Simulation summary

With LDA, we obtain for Sr2ScNbO6 (space group R-3) (remark: doubtful: it includes the strain energy of another functional's geometry) a formation energy of -3.53 eV atom⁻¹.

Calculations on LaYSbSe (space group No. 10) with PBEsol yield a formation energy of -1.56 eV atom⁻¹.

Calculations on InGa2BAs4 (space group R3m) with HSE06 yield a formation energy of -0.13 eV atom⁻¹.

Calculations on SrCaMg4Ga2Sn2 (space group No. 38) with HSE06 yield a formation energy of -0.42 eV atom⁻¹.

Calculations on HfZrZnAg (space group No. 99) with HSE06 (remark: doubtful: it includes the strain energy of another functional's geometry) yield a formation energy of -0.13 eV atom⁻¹.

Calculations on MgIrRhAl (space group No. 216) with MS1 yield a formation energy of -0.80 eV atom⁻¹.

Calculations on La3P2Te (space group No. 71) with WC yield a formation energy of -1.62 eV atom⁻¹.

With TM, we obtain for Bi2CrAlO6 (space group No. 146) (remark: doubtful: it includes the strain energy of another functional's geometry) a formation energy of -2.00 eV atom⁻¹.

Calculations on Ni5Au (space group No. 123) with HSE06 (remark: doubtful: the run may have ended in a false, metastable or unconverged electronic or spin state) yield a formation energy of -0.02 eV atom⁻¹.

With HSE06, we obtain for Ti3AlCN MAX phase (space group No. 164) (remark: doubtful: it includes the strain energy of another functional's geometry) a formation energy of -1.19 eV atom⁻¹.

Calculations on BaSr3Mg2P4 (space group No. 8) with mBEEF yield a formation energy of -1.18 eV atom⁻¹.

Calculations on La4NiGa3 (space group Pmm2) with r²SCAN+rVV10 yield a formation energy of -0.56 eV atom⁻¹.